First-principles data

When the etch step (*O)3Si(OH) + HF(g) → (*O)3SiF + H2O(g) (HF replacing OH, with a neighbouring group of the surface as the proton's relay) on amorphous SiO2 with 4.1 OH per nm² (at a site where one Si atom starts bonded to O at 1.59, O at 1.61, O at 1.64, O at 1.65 Å, 1.45 nm² cell) is calculated with transition-state theory on RPBE//r²SCAN+rVV10 (remark: r2SCAN+rVV10 missed its lab check on barriers; one patch of a glass that a learned potential made; one site of one small amorphous model; the surface is metastable, as it has a lower form), the log10 r (r in s⁻¹ per free site) from the gas phase at 1 Torr, 250 °C is -2.9, the log10 r (r in s⁻¹ per free site) from the gas phase at 1 Torr, 600 °C is -1.0, the log10(k/s⁻¹) from the adsorbed state at 25 °C is -4.0, the log10(k/s⁻¹) from the adsorbed state at 250 °C is 2.6 and the log10(k/s⁻¹) from the adsorbed state at 600 °C is 6.1. We ran transition-state theory on ωB97M-V//r²SCAN+rVV10 with a CCSD(T) cluster correction on the reaction H2(g) + Cl* → H* + HCl(g) (exchange with a surface group; the two bonds swap partners) at a surface Si atom on Si(001)-(2×1):Cl (surface cell area 2.36 nm²) (remark: not checked against measurements) and found that its log10 r (r in s⁻¹ per free site), from the gas phase at 1 Torr and 400 °C is -11.9, its log10 r (r in s⁻¹ per free site), from the gas phase at 1 Torr and 600 °C is -8.2, its log10 r (r in s⁻¹ per free site), from the gas phase at 1 Torr and 800 °C is -5.8 and its log10 r (r in s⁻¹ per free site), from the gas phase at 1 Torr and 1000 °C is -4.2. We ran transition-state theory on HSE06-D3(BJ)//r²SCAN+rVV10 with a ωB97M-V cluster correction on the reaction SiHCl3(g) → SiHCl2* + Cl* (dissociative adsorption) at the two atoms of one dimer (bare Ge and bare Ge) on otherwise chlorine-covered germanium (001)-(2×1) surface (surface cell area 2.56 nm²) (remark: r2SCAN+rVV10 missed its lab check on barriers) and found that its log10 r (r in s⁻¹ per free site), from the gas phase at 1 Torr and 300 °C is -0.5, its log10 r (r in s⁻¹ per free site), from the gas phase at 1 Torr and 400 °C is -0.3, its log10 r (r in s⁻¹ per free site), from the gas phase at 1 Torr and 500 °C is -0.1, its log10(k/s⁻¹) from the adsorbed state at 300 °C is 4.3, its log10(k/s⁻¹) from the adsorbed state at 400 °C is 5.4 and its log10(k/s⁻¹) from the adsorbed state at 500 °C is 6.3. We ran transition-state theory on RPBE//r²SCAN+rVV10 on the reaction SiH2Cl2(g) → SiHCl2* + H* (dissociative adsorption; SiHCl2 goes to the C atom and H to the Si atom) at two bonded surface atoms (bare Si and bare C) on otherwise H-covered 4H-SiC(11-20) (1.07 nm² cell) (remark: r2SCAN+rVV10 missed its lab check on barriers) and found that its log10 r (r in s⁻¹ per free site), from the gas phase at 1 Torr and 1100 °C is -0.8, its log10 r (r in s⁻¹ per free site), from the gas phase at 1 Torr and 1350 °C is -0.4 and its log10 r (r in s⁻¹ per free site), from the gas phase at 1 Torr and 1600 °C is -0.1. When the reaction SiCl4 → SiCl3* + Cl* (dissociative adsorption) on clean Ru(0001) (surface cell area 1.01 nm²) is calculated with transition-state theory on RPBE//r²SCAN+rVV10 (remark: r2SCAN+rVV10 missed its lab check on barriers), the log10 r (r in s⁻¹ per free site), from the gas phase at 1 Torr and 200 °C is -11.3, the log10 r (r in s⁻¹ per free site), from the gas phase at 1 Torr and 300 °C is -9.0 and the log10 r (r in s⁻¹ per free site), from the gas phase at 1 Torr and 400 °C is -7.3. When the reaction GeCl2(g) + H* → GeHCl2* (insertion in a surface bond) at a surface Ge atom next to Ge on Si(001)-(2×1):H (2.36 nm² surface cell) is calculated with transition-state theory on HSE06-D3(BJ)//r²SCAN+rVV10 (remark: not checked against measurements), the log10 of the barrier-crossing rate in s⁻¹ per vacant site from the gas phase at 400 °C and 1 Torr is -2.2, the log10 of the barrier-crossing rate in s⁻¹ per vacant site from the gas phase at 600 °C and 1 Torr is -1.4, the log10 of the barrier-crossing rate in s⁻¹ per vacant site from the gas phase at 800 °C and 1 Torr is -0.8, the log10 of the barrier-crossing rate in s⁻¹ per vacant site from the gas phase at 1000 °C and 1 Torr is -0.4, the log10(k/s⁻¹) from the adsorbed state at 400 °C is 3.9 and the log10(k/s⁻¹) from the adsorbed state at 600 °C is 5.9. We ran transition-state theory on rev-vdW-DF2//r²SCAN+rVV10 on the reaction Si2H6(g) → Si2H5* + H* (dissociative adsorption) at the two atoms of one dimer (bare Si and bare Si) on clean Si0.75Ge0.25(001)-2×1, strained to the lattice of Si (−1.0%) (2.36 nm² cell) (remark: r2SCAN+rVV10 missed its lab check on barriers; one random arrangement of the alloy) and found that its log10 r (r in s⁻¹ per free site), from the gas phase at 1 Torr and 400 °C is 2.9, its log10 r (r in s⁻¹ per free site), from the gas phase at 1 Torr and 600 °C is 2.5, its log10 r (r in s⁻¹ per free site), from the gas phase at 1 Torr and 800 °C is 2.3, its log10 r (r in s⁻¹ per free site), from the gas phase at 1 Torr and 1000 °C is 2.2, its log10(k/s⁻¹) from the adsorbed state at 400 °C is 10.0 and its log10(k/s⁻¹) from the adsorbed state at 600 °C is 10.3. We ran transition-state theory on rev-vdW-DF2//r²SCAN+rVV10 on the ligand transfer F* + HCl → Cl* + HF, which hands Cl to a top Zn atom (originally bonded to 4 F and 1 O) on fluorinated (10$\bar{1}$0)-oriented wurtzite ZnO, fluorine areal density 11.9×10¹⁴ cm⁻² (surface unit cell of 1.34 nm²) (remark: r2SCAN+rVV10 missed its lab check on barriers; the surface is metastable, as it has a lower form) and found that its log10 r (r in s⁻¹ per free site) from the gas phase at 1 Torr, 150 °C is 4.3, its log10 r (r in s⁻¹ per free site) from the gas phase at 1 Torr, 250 °C is 4.0, its log10 r (r in s⁻¹ per free site) from the gas phase at 1 Torr, 350 °C is 3.7, its log10(k/s⁻¹) from the adsorbed state at 150 °C is 11.4, its log10(k/s⁻¹) from the adsorbed state at 250 °C is 11.5 and its log10(k/s⁻¹) from the adsorbed state at 350 °C is 11.6. We ran transition-state theory on HSE06-D3(BJ)//r²SCAN+rVV10 on the reaction SiH4(g) → SiH3* + H* (dissociative adsorption) at the two atoms of one dimer (bare Si and bare Si) on clean silicon (001) 2×1 surface with one tin atom just beneath the site (surface cell area 2.36 nm²) (remark: r2SCAN+rVV10 missed its lab check on barriers) and found that its log10 r (r in s⁻¹ per free site), from the gas phase at 1 Torr and 400 °C is 4.1, its log10 r (r in s⁻¹ per free site), from the gas phase at 1 Torr and 600 °C is 3.8, its log10 r (r in s⁻¹ per free site), from the gas phase at 1 Torr and 800 °C is 3.7, its log10 r (r in s⁻¹ per free site), from the gas phase at 1 Torr and 1000 °C is 3.7, its log10(k/s⁻¹) from the adsorbed state at 400 °C is 10.3 and its log10(k/s⁻¹) from the adsorbed state at 600 °C is 10.7. We ran transition-state theory on HSE06-D3(BJ)//r²SCAN+rVV10 on the reaction N-AlMe(OiPr)* + NH2 → N-Al(OiPr)(CH2)* + NH3 (hydrogen abstraction by a radical; following N-H* + AlMe2(OiPr) → N-AlMe(OiPr)* + CH4; the grafted Al is bonded to one N and one NH2 of the surface) on AlN(10$\bar{1}$0) terminated by Al–NH$_2$ and N–H groups (one per surface Al and N, respectively) (0.93 nm² surface cell) (remark: not checked against measurements) and found that its log10 of the barrier-crossing rate in s⁻¹ per vacant site from the gas phase at 100 °C and 1 Torr is 3.1, its log10 of the barrier-crossing rate in s⁻¹ per vacant site from the gas phase at 200 °C and 1 Torr is 3.2, its log10 of the barrier-crossing rate in s⁻¹ per vacant site from the gas phase at 300 °C and 1 Torr is 3.2, its log10 of the barrier-crossing rate in s⁻¹ per vacant site from the gas phase at 400 °C and 1 Torr is 3.3, its log10(k/s⁻¹) from the adsorbed state at 100 °C is 9.9 and its log10(k/s⁻¹) from the adsorbed state at 200 °C is 10.2. When the etch step (*N)2(*NH)SiF + HCOOH(g) → (*N)2SiF(OCHO)···*NH2 (HCOOH adding across the Si-N back bond (to *NH)) on β-Si3N4(0001) with 6.0 NH2 and 6.0 NH per nm² (1.50 nm² cell) is calculated with transition-state theory on HSE06-D3(BJ)//r²SCAN+rVV10 (remark: r2SCAN+rVV10 missed its lab check on barriers; a lower path may exist), the log10 r (r in s⁻¹ per free site) from the gas phase at 1 Torr, 25 °C is -8.9, the log10 r (r in s⁻¹ per free site) from the gas phase at 1 Torr, 250 °C is -5.0, the log10 r (r in s⁻¹ per free site) from the gas phase at 1 Torr, 600 °C is -2.8, the log10(k/s⁻¹) from the adsorbed state at 25 °C is -8.2, the log10(k/s⁻¹) from the adsorbed state at 250 °C is 0.3 and the log10(k/s⁻¹) from the adsorbed state at 600 °C is 4.7. When the etch step CF4(g) → CF3 (on 1 O) + F (on 1 Ga and 1 Zn) (CF4 breaking its C-F bond) on unpassivated surface of amorphous InGaZnO$_4$ (1.16 nm² supercell) is calculated with transition-state theory on HSE06-D3(BJ)//r²SCAN+rVV10 (remark: not checked against measurements; one patch of a glass that a learned potential made), the log₁₀ of the barrier-crossing rate (s⁻¹ per free site) from the gas phase at 25 °C and 1 Torr is -35.0, the log₁₀ of the barrier-crossing rate (s⁻¹ per free site) from the gas phase at 250 °C and 1 Torr is -19.0, the log₁₀ of the barrier-crossing rate (s⁻¹ per free site) from the gas phase at 600 °C and 1 Torr is -10.2, the log10(k/s⁻¹) for barrier crossing from the adsorbed state at 25 °C is -28.9, the log10(k/s⁻¹) for barrier crossing from the adsorbed state at 250 °C is -11.3 and the log10(k/s⁻¹) for barrier crossing from the adsorbed state at 600 °C is -1.9.